compound; space group; method; spin splitting at the bottom of the conduction band with the r2SCAN meta-GGA [meV]; CBM k-linear spin-splitting strength (r2SCAN+SOC) [eV Å]; Rashba contribution to the spin texture at the conduction band edge (r2SCAN) [%]; valence-band-edge valley splitting calculated with r²SCAN [meV]
Cu₃VSe₂S₂; Cmm2; r2SCAN with spin-orbit coupling; 0.000; 0.02; 0.00; 0.000